Calculations on PtCu5Al4 [P3m1] (-1.2% biaxial strain in the (0001) plane) with EAM (force field) yield a volume of 14 A^3/atom.